Calculated properties

HSE06-D3(BJ)//r²SCAN+rVV10 with a ωB97M-V cluster correction run on amorphous SiO2 with 4.1 F per nm², etch step (*O)SiF3 + FNO(g) → *ONO + SiF4(g) (FNO breaking the last Si-O back bond; once the site has reacted with 2 HF), at the Si that starts bonded to F at 1.56, F at 1.57, F at 1.57 and O at 1.60 Å, whose 1.60 Å bond breaks, 1.45 nm² cell (remark: r2SCAN+rVV10 missed its lab check on barriers; a lower path may exist; one patch of a glass that a learned potential made; one site of one small amorphous model; the surface is metastable, as it has a lower form) finished: activation barrier (from the adsorbed state) = 0.67 eV, transition-state energy (relative to the separated reactants) = 0.33 eV, reverse barrier (from the adsorbed products) = 0.13 eV